Calculations on GaBSb2 [Aem2] with r2SCAN yield a density of states within about 0.2 eV of the Fermi level of 0.295 states/eV per atom. With r2SCAN, we obtain for TaPtSi [Cmcm] a density of states within about 0.2 eV of the Fermi level of 0.576 states/eV per atom, a shear modulus (Hill average) of 91.68 GPa, a Young's modulus (Hill average) of 244.3 GPa, an energy relative to the Pnma structure of 188.7 meV/atom, a Poisson's ratio (Hill average) of 0.332 and a longitudinal speed of sound in a polycrystal of 4.987 km/s. With mBEEF, we obtain for Sr$_2$RhZn [P2$_1$/m, No. 11] a density of states within about 0.2 eV of the Fermi level of 0.427 states/eV per atom. With r2SCAN, we obtain for Hf$_2$ZrO [Cc, No. 9] ((001)-plane biaxial strain: +1%, cell clamped out of plane) a density of states within about 0.2 eV of the Fermi level of 0.311 states/eV per atom, an energy relative to the unstrained cell of 3.855 meV/atom and a mean in-plane stress, positive in tension of 3.435 GPa. With optB88-vdW, we obtain for V$_5$CrRu$_4$ [P4/mmm, No. 123] a density of states within about 0.2 eV of the Fermi level of 1.292 states/eV per atom. Calculations on LaPd$_2$SbAs [P4/nmm, No. 129] with AM05 yield a density of states within about 0.2 eV of the Fermi level of 0.340 states/eV per atom. Calculations on Ca$_2$NiAu$_3$Ga$_4$ [P$\bar{4}$m2, No. 115] ((100)-plane biaxial strain: +3.6%, cell clamped out of plane) with LDA yield a density of states within about 0.2 eV of the Fermi level of 0.496 states/eV per atom. Calculations on Mn$_4$N [Pm$\bar{3}$m, No. 221] ((110) biaxial strain, ε = +1.5%) with r2SCAN yield a density of states within about 0.2 eV of the Fermi level of 0.832 states/eV per atom, a spin polarisation near the Fermi level of -67.52 % and a largest spin moment on one atom of 3.981 μB. In the lab, unstrained Mn4N (Pm-3m) shows an ordered moment of 3.8 μB (for Mn, 1a site).